{"compound": "CaPbTl2Se2Br2", "space_group": "R3m", "system": "2/2 SL", "method": "r²SCAN+rVV10", "hole mass (harmonic mean over directions) [m_e]": 0.684}